## gas-phase reaction BH2(iPr) → BH2 + iPr
ωB97M(2)//PBE0-D3(BJ) results
remark: not checked against measurements
BDE_298: 417.0 kJ mol⁻¹

## the reaction Ir(cyclo[CH2CH2CHCHCH2CHCHCH])* → Ir* + cyclo[CH2CH2CHCHCH2CHCHCH]* on Al/Ir-terminated IrAl(110)
optB88-vdW//rev-vdW-DF2 results
remark: the same calculation in rev-vdW-DF2 missed its lab check
energy barrier for the surface reaction from the adsorbed initial state: 2.54 eV

## CH₃CC on the Si-terminated C49-TiSi₂(021) surface (a < c < b)
rev-vdW-DF2 results
smallest bond length between C of the adsorbate and Si of the surface: 1.89 angstrom
smallest bond length between C of the adsorbate and Ti of the surface: 2.21 angstrom
longest C–C bond in the adsorbed species: 1.51 angstrom
carbon–hydrogen bond length in the adsorbate: 1.10 angstrom

## short-circuited TiN(111)/Pca2_1-Hf₀.₅Zr₀.₅O₂(001)/TiN(111) heterostructure with each electrode terminated by its Ti plane, 8 cation planes thick, ordered alloy, rock-salt TiN strained to fit the film, abrupt single-domain model, polarization counted from cubic fluorite, with 1 O added for each outermost cation at its top interface, polarized toward the top interface
PBEsol with a finer k-mesh on r²SCAN+rVV10 geometries results
remark: the same calculation in HSE06 missed its lab check; a band edge is near the Fermi level in r2SCAN+rVV10, so carriers may spill into the film
electron barrier height for polarization directed away from the interface: 0.74 eV
electron injection barrier at the electrode to which the polarization points: 0.26 eV
hole SBH at the interface on the tail side of the polarization vector: 3.31 eV
p-type Schottky barrier with polarisation pointing towards the interface: 3.78 eV

## gaseous HF
PBE0-D3(BJ) results
F-H internuclear distance: 0.92 angstrom

## am-InGaZnO₄, H atom (neighbours Zn at 1.63 Å (which has 2 O), Zn at 1.65 Å (4 O); nearest O at 2.68 and 2.74 Å) at an O vacancy holding two H (charge 0; as two H on metals; the missing O was bonded to 1 Ga and 2 Zn; nearest metals Zn at 1.5 Å, Zn at 2.7 Å, Zn at 2.8 Å, Zn at 3.5 Å and Ga at 3.5 Å)
HSE06 on r²SCAN geometries results
remark: such values missed their lab check, which had only other elements; a learned potential made the glass; the structure isn't a minimum in HSE06; includes a lasting rearrangement of the glass
²H C_Q: 0.105 MHz
η (EFG): 0.02

## amorphous phase of In-Ga-Zn-O with 3:1:1 cation stoichiometry, In atom (bonded to 7 O; 2.36 Å from the defect) at interstitial H (charge -1; as a hydroxyl; nearest metals In at 2.4 Å, In at 2.5 Å, In at 2.9 Å, Ga at 2.9 Å and Ga at 3.3 Å)
r²SCAN results
remark: not checked against measurements; a learned potential made the glass; metals trap two of the electrons, and in HSE06 such forms are almost never as stable as charge +1; without the cell's charged background, about 0.2 eV higher per unit of positive charge; with the core hole its sign may differ
initial-state In 1s core-level binding energy shift relative to the In average in the defect-free film: 0.12 eV
In 1s BE shift (initial state only, same atom, defective minus pristine): -0.24 eV

## an isolated pair of neutral Kr and Cd atoms, lowest electronic state found, relative to the separate atoms
scalar-relativistic PBE0 results
remark: not checked against measurements
interaction potential at an internuclear distance of 2.2 Å: 2.819 eV
interaction potential at an internuclear distance of 2.4 Å: 1.579 eV
interaction potential at an internuclear distance of 2.6 Å: 0.897 eV
interaction potential at an internuclear distance of 2.8 Å: 0.510 eV
interaction potential at an internuclear distance of 3 Å: 0.286 eV
interaction potential at an internuclear distance of 3.25 Å: 0.133 eV

## OH-terminated amorphous Ta₂O₅ (4.7 OH nm⁻²), reaction Hf(OtBu)4 → Hf(OtBu)3* + OtBu* (Hf(OtBu)4 = tetrakis(tert-butoxo)hafnium), 1.27 nm² supercell
r²SCAN+rVV10 results
remark: crowded by its periodic images; one patch of a glass that a learned potential made; the slab has a lower form
Hf–O separation at the saddle point for the bond that forms: 2.36 angstrom
O–Ta separation at the saddle point for the bond that forms: 1.98 angstrom
dTS(Hf–O) of the bond cleaved in the reaction: 2.82 angstrom
lower bound on the imaginary frequency of the transition state: 67 cm^-1

## Mo5As4 (I4/m), r2SCAN structure
GGA-PBEsol results
a-axis ρ₀λ figure of merit in the constant-mean-free-path approximation: 36.4 ×10⁻¹⁶ Ω m²
ρ₀λ product along c (constant mean free path approximation): 9.38 ×10⁻¹⁶ Ω m²
resistivity scaling figure of merit ρλ (constant-λ approximation, from orientation-averaged σ): 18.6 ×10⁻¹⁶ Ω m²

## CH₃N(ads) → CH₂N(ads) + H(ads) on the W(110) surface
optB88-vdW//rev-vdW-DF2 results
remark: not checked against measurements
reaction energy with each species adsorbed separately: -0.13 eV

## oxygen on the nitrogen site in freestanding monolayer h-BN
rev-vdW-DF2 results
remark: the electrons may not be bound; such values missed their lab check
transition level ε(0/1−) measured from the VBM: 4.91 eV
Fermi-level position of the 0/-1 charge-state transition, with the vacuum level as zero: -1.06 eV

## dissociative electron capture by gaseous GeFI₃ to give GeI₃ + F⁻
r²SCAN-D4//ωB97X-D3(BJ) results
remark: not checked against measurements
thermodynamic threshold (T = 0 K): 1.39 eV

## aluminium nitride (P6₃mc), Al recoil, one trajectory in a 192-atom wurtzite supercell at 0 K, primary knock-on atom bound to 4 N and given 61.6 eV of kinetic energy, impulse approx. 3° from [112̄0] and 33° from aiming at a bonded neighbour, launch line offset 0.2 Å from the Al atom 3.1 Å ahead
PBEsol on r²SCAN geometries results
remark: not checked against measurements
stored energy of the relaxed damage: 8.76 eV

## gold (Fm3̄m), substitutional Os solute on the Au site at a coherent (111) twin boundary
r²SCAN results
remark: not checked against measurements
ΔE_seg (site adjacent to the fault plane, nearest position, negative = segregation favored): 0.079 eV
segregation energy at the lowest-energy site near the fault (negative = bound): 0.051 eV

## copper dialuminide (I4/mcm)
r²SCAN results
remark: not checked against measurements
bulk ballistic G/A along [110] (T = 300 K): 0.875 ×10¹⁵ S/m²

## aminated m-HfO₂(001) with 3.8 bridging NH₂/nm² and 3.8 bridging OH/nm², surface Hf atom (bonded to 6 O; 1.7 Å below the adsorbate-free surface's top heavy atom) beside reacted SiMe3Cl (split into C3H9Si (on N) and Cl (on Hf)), surface coverage 0.95 nm⁻²
PBEsol ΔSCF on r²SCAN+rVV10 geometries results
remark: its lab check passed, but had no case like this; the surface is metastable, as it has a lower form; other products may be lower; less sure for a transition metal in a compound
XPS chemical shift of Hf 4f7/2 from the substrate component: 0.06 eV

## isolated neutral Sb–Lu diatomic system, lowest-lying state found, measured from the free-atom dissociation limit
scalar-relativistic r²SCAN results
remark: not checked against measurements
interaction potential at an internuclear distance of 0.9 Å: 431.9 eV
interaction potential at an internuclear distance of 1 Å: 274.7 eV
interaction potential at an internuclear distance of 1.1 Å: 179.9 eV
interaction potential at an internuclear distance of 1.2 Å: 119.1 eV
interaction potential at an internuclear distance of 1.3 Å: 79.10 eV
interaction potential at an internuclear distance of 1.4 Å: 52.74 eV

## solution-phase equilibrium [Cu(C₅H₇O₂)(H₂O)₄]⁺ ⇄ [Cu(C₅H₇O₂)(OH)(H₂O)₂] + H⁺ + H₂O (solvent: water), ligand, in any protonation state: acetylacetonate
LC-ωPBE-D3(BJ)/SMD//B3LYP-D4 with no outer waters and a literature proton hydration energy results
remark: the same calculation in ωB97M-V/SMD missed its lab check; the method's mean absolute error on like measurements is 4.1 log units
pKa value at 25 °C: 9.0

## clean Ru(0001), reaction Hf(NEtMe)4 → C12H31HfN4* + H* (by C-H scission; Hf(NEtMe)4 = tetrakis(ethylmethylamido)hafnium) at a full inhibitor layer of (dimethylamino)trimethylsilane (bound by SiMe3(NMe2) → SiC5H14N* + ½ H2; 1.9 per nm²), less one molecule per cell,, 1.57 nm² supercell
optB88-vdW//r²SCAN+rVV10 results
remark: not checked against measurements; an unconfirmed saddle; the inhibitors move aside, over an unknown barrier
ΔETS (vs. separated reactants): -1.82 eV
activation barrier from the adsorbed state: 0.51 eV
ETS(inhibited) − ETS(uninhibited), each at its best site: 0.80 eV

## a-GaZnO (Ga:Zn = 1:1), O atom (neighbours Ga at 1.83 Å (which has 4 O), Ga at 1.85 Å (4 O), Zn at 1.99 Å (4 O); 2.5 Å from the defect) at interstitial H (charge -1; as H on metal; nearest metals Zn at 1.6 Å, Zn at 1.9 Å, Ga at 2.2 Å, Ga at 3.0 Å and Ga at 3.1 Å)
HSE06 ΔSCF on r²SCAN geometries results
remark: not checked against measurements; a learned potential made the glass; usually not the lowest form at this charge; without the cell's charged background, about 0.2 eV higher per unit of positive charge
O 1s binding energy relative to the average for oxygen in the defect-free film: -0.04 eV

## CH₃CHCH(ads) → CH₃CCH(ads) + H(ads) on the Mo(110) surface
rev-vdW-DF2 results
remark: this method missed its lab check; no saddle, as the path falls straight to the products; the top lies below the separated reactants or products
Ea along the proposed path (from the adsorbed reactant): -0.05 eV

## Zr_Si in MoSi₂(112) (tetragonal phase, Si termination, depth 4.4 Å)
rev-vdW-DF2 results
remark: this method missed its lab check on pure metals
E_sub (Zr replacing Si, solid Zr and Si as references): 1.22 eV

## the transition state of the gas-phase ligand exchange Ni(CH2CHCH2)Cp + SiH3N(CH3)2 → Ni(N(CH3)2)Cp + SiH3CH2CHCH2, triplet path
ωB97X-D3(BJ) results
modulus of the imaginary frequency ω‡: 230 cm^-1
net Hirshfeld charge on the first reactant moiety: 0.18 e
net spin population on the first reactant fragment: 1.90

## In₂PdLi (Fm3̄m), r²SCAN geometry
r²SCAN + SOC results
mean Fermi velocity vF: 12.0 ×10⁵ m/s

## isolated neutral O–I diatomic system, lowest-lying state found, measured from the free-atom dissociation limit
scalar-relativistic ωB97M-V results
remark: not checked against measurements
interaction potential at an internuclear distance of 0.2 Å: 7804.6 eV
interaction potential at an internuclear distance of 0.25 Å: 4811.2 eV
interaction potential at an internuclear distance of 0.3 Å: 3170.7 eV
interaction potential at an internuclear distance of 0.35 Å: 2210.2 eV
interaction potential at an internuclear distance of 0.4 Å: 1593.1 eV
interaction potential at an internuclear distance of 0.45 Å: 1162.3 eV

## amorphous Si₃N₄ with 4.3 NH₂ and 4.3 NH per 100 Å² of surface, reaction Mo(CO)6 → MoC6O6(NH2)* (in which the surface's Si-N bond parts, with what it took from the surface in brackets) at a full inhibitor layer of 1,2,4-triazole (bound by triazole + NH2* → C2H2N3* + NH3; 3.4 per nm²), 1.16 nm² supercell
r²SCAN+rVV10 results
remark: not checked against measurements; its edge-sharing tetrahedra may be unusually reactive; one patch of a glass that a learned potential made; the slab has a lower form
ΔETS (vs. separated reactants): 1.29 eV
activation barrier from the adsorbed state: 1.95 eV
ETS(inhibited) − ETS(uninhibited), each at its best site: 0.29 eV
ΔEr for forming the adsorbed products from the non-interacting reactants: -0.41 eV

## vacant O site in amorphous In–Ga–Zn oxide (In:Ga:Zn = 1:1:4), sample #4, 156 atoms
r²SCAN results
remark: a learned potential made the glass; not checked against measurements; the RPA puts such levels lower in energy; corrected for the glass's own relaxation
depth of the thermodynamic transition level ε(+2/0) below the CBM, using the most stable site for each charge: -0.25 eV

## sinoite (disilicon dinitride oxide), Sn-on-Si substitution (Sn_Si), charge -1, spin 1/2, about C1 symmetry, nucleus: Si with 1 O at 1.61 Å and 3 N at 1.66 to 1.75 Å, 3.07 Å from the atom with the most spin
DD-PBE0 on HSE06 geometries results
remark: this charge is never the stable one; the isotropic part lacks core polarization
A_iso(²⁹Si): 6.01 MHz
anisotropic part b of the silicon-29 hyperfine interaction (where A∥ = a + 2b): -1.38 MHz

## clean (112̄0) surface of AlN, neutral Ga atom on Al's site, 1.07 nm² supercell
r²SCAN+rVV10 results
change in the cell's outward dipole (with Ga in the top atomic layer, from the slab with Ga in the fifth atomic layer): -0.02 e Å
change in the cell's outward dipole (with Ga in the second atomic layer, from the slab with Ga in the fifth atomic layer): 0.02 e Å
change in the cell's outward dipole (with Ga in the third atomic layer, from the slab with Ga in the fifth atomic layer): 0.00 e Å
change in the cell's outward dipole (with Ga in the fourth atomic layer, from the slab with Ga in the fifth atomic layer): 0.02 e Å

## monoclinic (P21/c) Hf0.5Zr0.5O2 with Ti on 3.12% of the cation sites, stress-free, one quasi-random Zr16Hf15TiO64 cell
r²SCAN+rVV10 results
theoretical density: 7.838 g cm⁻³
effective polar-mode frequency: 345 cm^-1

## unsupported 2-cation-layer (010) slab cleaved from ferroelectric o-Hf₀.₅Zr₀.₅O₂ (Pca21), polarization along the c axis, alternating Hf/Zr layers, coverage of 2 H₂O per 27 Å² on each surface
r²SCAN on r²SCAN+rVV10 geometries results
remark: not checked against measurements
energy with respect to the bulk monoclinic (P21/c) phase and isolated H₂O at 0 K: -52.6 meV per cation
polymorph energy of the bulk from which the slab was cut, measured from the monoclinic (P21/c) bulk: 54.6 meV per cation